r²SCAN+rVV10 predicts that the etch step (*Si)2(*SiF)GeF → the surface without it + GeF2(g) (GeF2 leaving, with its neighbour's F) on Si0.5Ge0.5(100)-(2×1) slab with every dimer atom bonded to a single F (at a site where one Ge atom starts bonded to F at 1.74, Si at 2.40, Si at 2.41, Si at 2.46 Å, 1.22 nm² cell) (remark: one random arrangement of the alloy; the saddle covers only part of the step) has an interatomic Ge-F distance in the activated complex (bond made by the reaction) of 3.77 angstrom, a silicon-fluorine distance in the transition-state geometry, for the bond that breaks of 1.57 angstrom, a Ge–Si separation at the saddle point (shortest of 3 bonds broken in the reaction) of 2.50 angstrom, a Ge–Si separation at the saddle point (longest of 3 bonds broken in the reaction) of 3.81 angstrom and a lower bound on the barrier's imaginary frequency along the reaction coordinate at the transition state of 76 cm⁻¹.